DFT results

Formula	Space group	Case	Theory	Volume [Å³ per atom]
TlCd3	R-3m	-	LAK	28
InAlSb2	Cm	-	PBEsol	32
SnCuCaO4	I4mm	6 GPa	PBE	12
C3Si	P3m1	-	SevenNet-l3i5 (machine-learned potential)	8
SnSiO4	F-43m	at 5 GPa	r2SCAN	21
GeBiSb3Te7	P3m1	-	LDA	30
ReNb3S4Se4	P3m1	-	GFN1-xTB (tight binding)	17
AsTe	Fm-3m	-	PBE	26
Ni3CoSi8	Cmmm	biaxial ε∥ = +0.5%, (001) plane	GFN1-xTB (tight binding)	15
Mg2PBr	P3m1	biaxial ε∥ = -2.4%, (0001) plane	PBE	23
ordered Ga0.5Al0.5P	R3m	biaxial ε∥ = +3%, (0001) plane	PW91	22
ordered Ta0.5Nb0.5Al3	P4/mmm	biaxial ε∥ = +1%, (001) plane	PBEsol	16